{"compound": "am-InGaZnO4", "system": "In atom (neighbours O at 1.98, 2.26, 2.35, 2.39 and 2.51 Å; H at 1.79 Å; nearest metal Ga at 3.10 Å; 1.79 Å from the defect) at an O vacancy holding two H (charge +2; as one H on metal and a hydroxyl; the missing O was bonded to 3 In and 1 Zn; nearest metals In at 2.0 Å, In at 2.3 Å, In at 2.4 Å, Zn at 2.4 Å and Zn at 3.0 Å)", "method": "LAK ΔSCF on r2SCAN geometries", "remark": "not checked against measurements; a learned potential made the glass; without the cell's charged background, about 0.2 eV higher per unit of positive charge", "In 3d core-level binding energy shift relative to the In average in the defect-free film [eV]": 0.46}